Simulation summary

Calculations on the gas-phase reaction WOF4 + H2 → W(O)HF3 + HF with r2SCAN-D4//PBE0-D3(BJ) (remark: not checked against measurements) yield an apparent enthalpy barrier of the single step at 298 K, relative to infinitely separated reactants of 157.1 kJ/mol.

With r2SCAN+rVV10, we obtain for the reaction CF3COOH → C2OF3* + O* + H* (in which further bonds part too) on clean Mo(110) (1.12 nm² supercell) (remark: this method missed its lab check on barriers) an activation barrier relative to the adsorbed state of 0.65 eV and a ΔE‡ relative to the separated reactants of -1.74 eV.